Calculated properties

| Formula | Symmetry | Case | Method | Remark | Enthalpy of formation [eV/atom] |
|---|---|---|---|---|---|
| rhombohedral zirconium(IV) telluride | R3̄m, No. 166 | sheet, layer number N = 1 | MS-PBEl | doubtful: it includes the strain energy of another functional's geometry | -0.93 |
| triclinic ordered Al₀.₃₇₅Ga₀.₆₂₅P₀.₅As₀.₅ | P1̄, No. 2 | - | DFT-r2SCAN | - | -0.12 |
| Ca2Mg3Ag | P63/mmc | - | DFT-PBEsol | - | -0.19 |
| cubic Sc₂Ir₆B | Fm3̄m, No. 225 | - | r²SCAN+rVV10 | doubtful: it includes the strain energy of another functional's geometry | -0.82 |
| tetragonal LaUAs₂ | P4/mmm, No. 123 | - | DFT-PBEsol | - | -0.98 |
| tetragonal ZnSnBi₂ | I4̄2d, No. 122 | - | PET-OMat-S (machine-learned potential) | - | 0.10 |
| triclinic MgHg₂Se₂S | P1, No. 1 | - | DFT-PBEsol | - | -0.55 |
| Ca2PbI6 | P-31m | sheet, 1 layer | rVV10 | - | -1.57 |